Simulation summary

| compound | space group | case | functional | remark | result |
|---|---|---|---|---|---|
| acid ionization [MoCl(OH)3(H2O)2](aq) ⇌ H⁺(aq) + [MoCl(OH)4(H2O)]⁻(aq) | - | - | r2SCAN-D4/SMD//B3LYP-D4 with no outer waters and a literature proton hydration energy | the same calculation in ωB97M-V/SMD missed its lab check; the method's mean absolute error on like measurements is 4.0 log units | acid dissociation exponent at 25 °C 6.7 |
| reaction CF2CFCF2⁺(g) → C2F3⁺(g) + CF2(g) | - | parent molecule: pentafluoroallyl radical | ωB97M-V//ωB97X-D3(BJ) | not checked against measurements; a ground state's spin is unsure | fragmentation energy at 0 K 5.40 eV |
| SiO2(101) surface (α-cristobalite) bearing 4.9 OH/nm² as single silanols | - | reaction O-SiMe2(NMe2)* + O3 → O-SiMe(NMe2)(CH2-OOOH)* (oxidant's insertion; following O-H* + SiMe2(NMe2)2 → O-SiMe2(NMe2)* + HNMe2; the grafted Si is bonded to one O of the surface), periodic surface cell, 1.63 nm² | r2SCAN+rVV10 | not checked against measurements | ΔE_rxn from the separated reactants to the product -1.72 eV; reaction energy at the most stable site found, from separated reactants to product -2.06 eV |
| amorphous InGaZnO4 cooled from the melt at 270 K/ps | - | O atom (bonded to 1 In, 1 Ga and 2 Zn at 1.84 to 2.46 Å), pristine structure from quench run 2 | r2SCAN | such values missed their lab check; a learned potential made the glass | C_Q (e²qQ/h) of ¹⁷O 2.94 MHz; quadrupole asymmetry parameter η 0.46 |
| a free-standing (-111) film of 5 cation layers cut from monoclinic (P21/c) HfO2 | - | at -3% biaxial strain, bare | r2SCAN+rVV10 | not checked against measurements; the k-mesh can miss a band edge | IP (average of both sides) 7.17 eV; E_vac − E_CBM averaged over both faces 2.76 eV; computed energy band gap (counting any surface states) 4.41 eV |
| α-Ga2O3 | R-3c | As on Ga's site, charge +2, no free-carrier scattering, 1e20 defects/cm³, averaged over directions | r2SCAN + T-matrix and Boltzmann transport | this method missed its lab check on dopants that give free carriers; the defect's scattering is probably a little low | phonon thermal conductivity at 300 K with mean free paths limited to 20 nm by boundary scattering 5.63 W m⁻¹ K⁻¹; phonon thermal conductivity at 300 K with mean free paths limited to 100 nm by boundary scattering 8.68 W m⁻¹ K⁻¹; phonon thermal conductivity at 300 K with mean free paths limited to 1000 nm by boundary scattering 12.9 W m⁻¹ K⁻¹ |
| monoclinic (P21/c) ZrO2 with Al on 3.12% of cation sites and F on 1.56% of anion sites | - | unstressed, disorder represented by a single Zr31AlO63F quasirandom cell | LDA | not checked against measurements | energy above the polar orthorhombic phase (Pca2_1) -38.0 meV per formula unit |
| wurtzite zinc oxide | #186 | Fe_{i} | r2SCAN | - | net atomic charge of Fe from Bader analysis, defect charge state +3 1.68 e; net atomic charge of Fe from Bader analysis, defect charge state +2 1.28 e; net atomic charge of Fe from Bader analysis, defect charge state +1 0.85 e |
| the reaction MoOBr2* → MoOBr* + Br* on Si-terminated hexagonal MoSi2(10-11) | - | - | harmonic transition-state theory on optB88-vdW//rev-vdW-DF2 | the same calculation in rev-vdW-DF2 missed its lab check on barriers | lg(k_fwd/s⁻¹) at 200 °C 4.6; lg(k_fwd/s⁻¹) at 300 °C 5.9; lg(k_fwd/s⁻¹) at 400 °C 6.9 |
| gaseous WCl4(NH2) | - | name: amidotetrachlorotungsten | ωB97X-D3(BJ) | - | Hirshfeld charge q(W) 0.55 e; least positive Hirshfeld partial charge among the chlorine atoms -0.18 e; max. Hirshfeld charge on one Cl atom -0.10 e; Hirshfeld charge of the amido ligand 0.02 e; Hirshfeld ρs(W) 0.77; minimum Hirshfeld spin population on any Cl atom 0.01 |
| (100) face of β-ZrF4 | - | reaction Zr* + F* + Hdmae(g) → Zr(dmae)* + HF(g) (dmae = 2-dimethylaminoethoxide) at a top Zr atom (originally bonded to 6 F), 1.54 nm^2 surface supercell | RPBE//r2SCAN+rVV10 | not checked against measurements | ligand uptake energy (negative = exothermic) 0.04 eV |
| dissociative (e,2e) reaction of gas-phase AgCl(NH3) leading to neutral Ag(NH3) and the Cl⁺ ion | - | - | CCSD(T)//ωB97X-D3(BJ) | not checked against measurements | thermochemical threshold at 0 K 17.10 eV |
| H/Si(100)-(2×1) with H-Si-Si-H dimers | - | etch step (*Si)2(*SiH)Si(OCH3) + H2O(g) → (*Si)2Si(OCH3)(OH) + *SiH2 (H2O breaking the Si-Si dimer bond), supercell cross-section 1.18 nm² | HSE06-D3(BJ)//r2SCAN+rVV10 | its k-points omit Γ, so the gap may be too wide | computed electronic band gap of the thin slab prior to the step, with surface states included 2.08 eV; pre-reaction highest occupied energy level of the slab with respect to vacuum -5.47 eV; slab LUMO energy vs. vacuum before the reaction step -3.39 eV; computed HOMO–LUMO gap of the thin slab at the transition state, including surface states 2.10 eV; computed thin-slab band gap including surface states with the products adsorbed 2.15 eV |
| amorphous indium-zinc oxide (5:1 In:Zn) | - | O atom (bonded to 3 In and 1 Zn; 2.57 Å from the defect) at an O vacancy (charge +2; the missing O was bonded to 4 In and 1 Zn; nearest metals Zn at 2.2 Å, In at 2.5 Å, In at 2.6 Å, In at 2.7 Å and In at 2.8 Å) | LAK on r2SCAN geometries | such values missed their lab check; a learned potential made the glass; the sign means little, as η is near 1 | C_Q (e²qQ/h) of ¹⁷O 1.61 MHz |
| zinc-blende boron phosphide | - | N_{i}, q = +1, defect density 1×10²⁰ cm⁻³, without phonon-carrier scattering | r2SCAN + T-matrix and Boltzmann transport | this method missed its lab check on dopants that give free carriers | κL at 200 K 309 W m⁻¹ K⁻¹; κL at 400 K 143 W m⁻¹ K⁻¹; κL at 600 K 101 W m⁻¹ K⁻¹ |
| an isolated pair of neutral I and Hg atoms | - | lowest electronic state found, relative to the separate atoms | scalar-relativistic PBE0 | not checked against measurements | interaction energy at a separation of 0.4 Å 9009.8 eV; interaction energy at a separation of 0.45 Å 6314.5 eV; interaction energy at a separation of 0.5 Å 4584.6 eV; interaction energy at a separation of 0.6 Å 2578.4 eV; interaction energy at a separation of 0.7 Å 1498.6 eV; interaction energy at a separation of 0.8 Å 907.4 eV |